{"formula": "CaBiO3", "sg": "P21/c", "xc": "r2SCAN+rVV10", "bulk modulus [GPa]": 128}
{"formula": "Mn7SbO8(AsO4)", "sg": "Imma", "xc": "r2SCAN+U", "bulk modulus [GPa]": 135}
{"formula": "Pt5AgSi", "sg": "P4/mmm", "xc": "DFT-PBEsol", "bulk modulus [GPa]": 231}
{"formula": "Gd2Mn3Cu9P7", "sg": "P-6", "xc": "DFT (r2SCAN)", "bulk modulus [GPa]": 118}
{"formula": "thenardite (disodium sulfate)", "sg": "Fddd", "xc": "DFT (r2SCAN)", "bulk modulus [GPa]": 48, "experimental value": "bulk modulus = 43.4 GPa (thenardite, single crystal, 298 K, adiabatic)"}
{"formula": "CdMnAl4Se8", "sg": "P-4", "xc": "DFT (r2SCAN)", "bulk modulus [GPa]": 39}
{"formula": "YAg7Al5", "sg": "Imm2", "xc": "DFT (r2SCAN)", "bulk modulus [GPa]": 101}
{"formula": "Ti2Nb5Mo4", "sg": "C2/m", "xc": "DFT (r2SCAN)", "bulk modulus [GPa]": 184}